Computed values

NiNbP (Pnma, no. 62), r2SCAN structure, axes b < a < c
functional: r²SCAN
ballistic conductance per unit area across the (111) plane: 0.180 ×10¹⁵ S/m²

gas-phase reaction Si(CH3)2(N(CH3)2)2 + Si(OH)(NH2)3 → Si(CH3)2(N(CH3)2)(OSi(NH2)3) + HN(CH3)2, second reactant: a molecular model of a silanol on nitride; surface modeled: silicon nitride
functional: PW6B95-D3(BJ)//ωB97X-D3(BJ)
remark: not checked against measurements
298 K reaction enthalpy: -69.6 kJ/mol